{"formula": "N diffusion along the Σ3 (110) twist grain boundary in bcc Mo", "xc": "RPBE", "remark": "the same calculation in r2SCAN missed its lab check", "excess energy of N on a substitutional site over the most favorable N configuration there [eV]": 1.54, "excess energy of N on an interstitial site over the most favorable N configuration there [eV]": 0.00}
{"formula": "intergranular diffusion of nitrogen along the Σ3(112)[1-10] symmetrical tilt boundary of bcc tungsten", "xc": "RPBE", "remark": "the same calculation in r2SCAN missed its lab check", "excess energy of N on a substitutional site over the most favorable N configuration there [eV]": 1.95, "excess energy of N on an interstitial site over the most favorable N configuration there [eV]": 0.00}
{"formula": "N transport along the coincidence interface of Ru(0001) with TiN(111), Ti-terminated", "case": "16:13 surface unit cells, twist angle 13.9°, in-plane strain in TiN of 0.3% and 0.3%", "xc": "GGA-PBEsol", "remark": "the same calculation in r2SCAN missed its lab check; an idealized interface", "excess energy of N on a substitutional site over the most favorable N configuration there [eV]": 2.01, "excess energy of N on an interstitial site over the most favorable N configuration there [eV]": 0.00}